reaction Si$_{3}$H$_{8}$(a) → SiH$_{3}$SiHSiH$_{3}$(a) + H(a) on δ-Ni$_{2}$Si(100), Ni termination, b < a < c axis convention by harmonic transition-state theory on optB88-vdW//rev-vdW-DF2 (remark: the same calculation in rev-vdW-DF2 missed its lab check on barriers; a bond is so stretched that an adsorbate may be little more than its pieces; the barrier may be too low, as DFT didn't follow the whole path; it probably has a faster way to split) -> base-10 logarithm of the per-site reverse rate constant in s⁻¹ at 300 °C and unit coverages 5.6